{"compound": "Ta2Zr6BaSb4S24", "space_group": "P-31m", "method": "r2SCAN", "V/N [Å^3/atom]": 30}
{"compound": "ScSbO4", "space_group": "P-421m", "method": "r2SCAN+rVV10", "modulus of rigidity (G) [GPa]": 102, "Young's modulus (Y) [GPa]": 262}
{"compound": "BiPt2Sb", "space_group": "P-6m2", "system": "(11-20) surface plane", "method": "RPBE", "DFT-RPBE adsorption energy E_ads of H [eV]": -0.10}
{"compound": "NiLa2Si", "space_group": "Amm2", "method": "r2SCAN", "formation energy [eV per atom]": -0.6}